Computed values

baddeleyite (zirconium dioxide), pair made of a substitutional scandium impurity at the zirconium site and a substitutional titanium impurity at the zirconium site, charge -1, atom: Ti with 7 O at 1.83 to 2.37 Å, part of the defect | r2SCAN ΔSCF (remark: such values missed their lab check, which had only other elements) | Ti 2p core-level shift with respect to Ti_Zr in the 0 charge state -0.28 eV | initial-state term of ΔE_B(Ti 2p) (reference: Ti on the Zr site, defect charge 0) -0.34 eV | final-state contribution to the Ti 2p core-level shift relative to Ti on the Zr site in charge state 0 0.06 eV
HfO2 (amorphous) contacted on both sides by TiN(001), Ti atom (bonded to 5 N at 2.01 to 2.16 Å; 2.2 Å from the defect's centre; in the electrode's outer plane) at an O vacancy (2.2 Å into the amorphous HfO2 from the electrode's outer plane) in a stack | LAK ΔSCF on r2SCAN geometries (remark: atoms' shifts narrowly missed their lab check; one small model of the interface; the stack has a lower, rebuilt form; includes a wider rearrangement of the stack; atoms move off their sites) | Ti 2p BE shift vs. the same atom without the defect -0.09 eV
4H-silicon carbide, pair made of a substitutional oxygen impurity at the carbon site and a substitutional titanium impurity at the silicon site, 4H polytype, charge 0, on the C site with 4 Si at 1.88 to 1.90 Å and the Si site with 4 C at 1.88 to 1.89 Å, atom: Ti with 3 C at 2.00 to 2.24 Å and 1 O at 2.10 Å, part of the defect | PBEsol ΔSCF on r2SCAN geometries (remark: such values missed their lab check, which had only other elements; the ground state's spin is unsure) | Ti 2p core-level shift with respect to Ti_Si in the 0 charge state -0.33 eV
baddeleyite-type hafnia, pair made of a substitutional titanium impurity at the hafnium site and a nitrogen interstitial defect, charge +1, atom: Ti with 1 N at 2.01 Å and 7 O at 2.04 to 2.17 Å, part of the defect | r2SCAN ΔSCF (remark: such values missed their lab check, which had only other elements) | Ti 2p core-level shift with respect to Ti_Hf in the 0 charge state -0.40 eV | initial-state term of ΔE_B(Ti 2p) (reference: Ti on the Hf site, defect charge 0) -0.24 eV | final-state contribution to the Ti 2p core-level shift relative to Ti on the Hf site in charge state 0 -0.16 eV
2H-aluminum nitride, pair made of a substitutional scandium impurity at the aluminum site and a substitutional titanium impurity at the aluminum site, charge +1, atom: Ti with 4 N at 1.90 to 1.94 Å, part of the defect | r2SCAN ΔSCF (remark: such values missed their lab check, which had only other elements) | Ti 2p core-level shift with respect to Ti_Al in the +1 charge state -0.09 eV | initial-state term of ΔE_B(Ti 2p) (reference: Ti on the Al site, defect charge +1) -0.09 eV | final-state contribution to the Ti 2p core-level shift relative to Ti on the Al site in charge state +1 0.00 eV
m-phase HfO2(001) contacted on both sides by Ti3AlC(001), Ti atom (bonded to 1 C at 2.12 Å, 1 Cl at 2.43 Å, 4 Al at 2.64 to 3.09 Å and 1 Hf at 3.24 Å; bonded to the added Cl; in the electrode's outer plane) at Cl on O's site (2.2 Å into the monoclinic HfO2(001) from the electrode's outer plane) in a stack | LAK ΔSCF on r2SCAN geometries (remark: atoms' shifts narrowly missed their lab check; one small model of the interface; the stack's own moments are left out) | Ti 2p BE shift vs. the same atom without the defect -0.47 eV